DFT results

Formula	Symmetry	System	Functional	Remark	Result	expt.
WMo6	Fmmm	+2.25% biaxial strain in the (001) plane	PBE	-	density of states within about 0.2 eV of the Fermi level 0.567 states/eV per atom	-
Zn3P2	Pn-3m	at 8 GPa	PBE	-	density of states within about 0.2 eV of the Fermi level 0.116 states/eV per atom	-
trigonal NbS₃SeSn	P3m1	cell parameters taken from VSnS₃Se	r²SCAN+rVV10	-	density of states within about 0.2 eV of the Fermi level 0.368 states/eV per atom	-
PtAg3	P2/m	on the lattice of PtCu3	PBE	-	density of states within about 0.2 eV of the Fermi level 0.281 states/eV per atom; mean Fermi velocity 9.020 10⁵ m/s	-
rhombohedral FePt	R3̄m	applied [0001]–[11̄00] shear of +1.5%	PBE	-	density of states within about 0.2 eV of the Fermi level 0.814 states/eV per atom; mean Fermi velocity 4.261 10⁵ m/s; spin polarisation near the Fermi level -54.44 %; largest spin moment on one atom 2.933 μB; energy relative to the unstrained cell 0.680 meV/atom; shear stress 1.019 GPa	unstrained FePt (CuAuI type, P4/mmm): ordered moment = 2.8 μB (for Fe, 300 K, ordered, moment parallel to c, neutron diffraction)
TiWAl6	C2/m	+3% uniaxial strain along [010], other dimensions held	PBEsol	-	density of states within about 0.2 eV of the Fermi level 0.354 states/eV per atom; energy relative to the unstrained cell 9.532 meV/atom; uniaxial stress, positive in tension 6.522 GPa	-
rhombohedral ordered Mg₀.₅Cd₀.₅Te	R3̄m	-	LDA	doubtful	density of states within about 0.2 eV of the Fermi level 0.248 states/eV per atom	-
tetragonal InLaO₄Pd	I4mm	pressure: 4 GPa	PBE	doubtful	density of states within about 0.2 eV of the Fermi level 0.099 states/eV per atom	-
tetragonal Co₂Fe₅NiPt₂	P4/mmm	+1% [110] uniaxial strain	PBEsol	-	density of states within about 0.2 eV of the Fermi level 0.815 states/eV per atom; spin polarisation near the Fermi level -55.22 %; largest spin moment on one atom 2.756 μB; energy relative to the unstrained cell 0.629 meV/atom; uniaxial stress, positive in tension 1.966 GPa	-
orthorhombic CSi₂Sn	Pmm2	pressure: 10 GPa	PBE	-	density of states within about 0.2 eV of the Fermi level 0.226 states/eV per atom; mean Fermi velocity 9.064 10⁵ m/s	-
tetragonal C₂GePb₃	I4̄m2	-	r2SCAN	doubtful	density of states within about 0.2 eV of the Fermi level 0.411 states/eV per atom	-
Hf3Zr2N5	R-3m	at 12 GPa	LDA	-	density of states within about 0.2 eV of the Fermi level 0.314 states/eV per atom	-
monoclinic Bi₄Cl₃P₃	Cm	-	SCAN	-	density of states within about 0.2 eV of the Fermi level 0.248 states/eV per atom	-
HfTaGe2Si2	C2	-	vdW-DF-cx	-	density of states within about 0.2 eV of the Fermi level 0.273 states/eV per atom	-
orthorhombic CuInOTe	Pmm2	-	RPBE+D3	-	density of states within about 0.2 eV of the Fermi level 0.309 states/eV per atom; mean Fermi velocity 4.008 10⁵ m/s	-
VAs	P63/mmc	-	r2SCAN	-	density of states within about 0.2 eV of the Fermi level 0.688 states/eV per atom	-